AlMe2Cl adsorbed on bare Ge(111), with adatoms and rest atoms (2×2), coverage 0.60 per nm², intact / rev-vdW-DF2//r2SCAN+rVV10 (remark: the same calculation in r2SCAN+rVV10 missed its lab check; counts from the monomer, though the vapour can be largely dimers) / energy of adsorption, negative when adsorption is favorable: -0.96 eV
AlMe2Cl adsorbed on TiN(111), with a full layer of F in the places of the next N, coverage 1.08 per nm², intact / r2SCAN+rVV10 (remark: not checked against measurements; an idealized termination; counts from the monomer, though the vapour can be largely dimers) / energy of adsorption, negative when adsorption is favorable: -0.58 eV
atomic Br adsorbed on bare cubic TaN(100), distorted, coverage 0.65 per nm² / rev-vdW-DF2 (remark: the same calculation in r2SCAN+rVV10 missed its lab check; the thin slab distorts; the surface is metastable, as it has a lower form) / energy of adsorption, negative when adsorption is favorable: -3.85 eV / ΔE_ads relative to ½ Br2(g): -2.61 eV
aniline adsorbed on bare β-Si3N4(0001), intact molecule, surface coverage 0.67 nm^-2 / r2SCAN+rVV10 (remark: not checked against measurements; the surface is metastable, as it has a lower form) / energy of adsorption, negative when adsorption is favorable: -4.16 eV
COS adsorbed on bare α-Al2O3(0001), coverage 0.73 per nm², intact / r2SCAN+rVV10 (remark: not checked against measurements) / energy of adsorption, negative when adsorption is favorable: -1.50 eV
Hf(NMe2)4 adsorbed on Si0.5Ge0.5(100), with OH on each dimer's Si and H on its Ge, on alternate sides of the row, intact molecule, surface coverage 0.82 nm^-2 / ωB97M-V//r2SCAN+rVV10 (remark: not checked against measurements; one random arrangement of the alloy; at best metastable, as a reacted form is lower in r2SCAN+rVV10) / energy of adsorption, negative when adsorption is favorable: -1.33 eV
SiI4 on Si-terminated tetragonal WSi2(112) / r2SCAN+rVV10//rev-vdW-DF2 (remark: the same calculation in rev-vdW-DF2 missed its lab check; a pose with a barely broken bond is lower; some starts fell apart, so it may be short-lived) / Ead (negative = bound): -0.79 eV / E_form (ref. HI(g), SiH4(g), H2(g)): -3.54 eV
MgCp2 adsorbed on bare monoclinic HfO2(-111), intact molecule, surface coverage 0.76 nm^-2 / r2SCAN+rVV10 (remark: not checked against measurements; partly dissociated, with a bond stretched by over 18%) / energy of adsorption, negative when adsorption is favorable: -2.22 eV
Hf(OMe)4 adsorbed on amorphous SiO2 with 4.1 Si-CH3 per nm², intact molecule, surface coverage 0.69 nm^-2 / ωB97M-V//r2SCAN+rVV10 (remark: not checked against measurements; one small patch, and a learned potential made the glass; counts from the monomer, though the vapour can be largely dimers) / energy of adsorption, negative when adsorption is favorable: -1.12 eV
AlCl3 adsorbed on hydroxylated monoclinic ZrO2(-111), with 2.3 terminal OH, 2.3 bridging OH and 2.3 H2O per nm², intact molecule, surface coverage 0.75 nm^-2 / rev-vdW-DF2//r2SCAN+rVV10 (remark: not checked against measurements; distant slab atoms move, so it may depend on the cell's size; counts from the monomer, though the vapour can be largely dimers; a bond of the surface opens) / energy of adsorption, negative when adsorption is favorable: -2.99 eV
CH3CCH/Ni(111) / r2SCAN+rVV10//rev-vdW-DF2 (remark: the same calculation in rev-vdW-DF2 missed its lab check) / Ead (negative = bound): -2.86 eV / E_f (vs. CH4(g), H2(g)): 2.45 eV
Al(CH3)3 adsorbed on the Mo(110) surface precovered with 5.3 × 10^14 Br atoms/cm², supercell area of 1.12 nm² / optB88-vdW//rev-vdW-DF2 (remark: the same calculation in rev-vdW-DF2 missed its lab check on clean surfaces; the layer rearranges into a higher form than its reference, and a lower one may exist; an adsorbed state may be short-lived) / Ead (negative = bound): -1.01 eV / adsorption energy penalty vs. the clean surface (positive = weaker binding): 0.77 eV